## CsF2 (space group I4/mmm)
r2SCAN results
net magnetic moment: 0.00 μB per atom

## ScZr3Fe (space group Pnma)
r2SCAN results
net magnetic moment: 0.00 μB per atom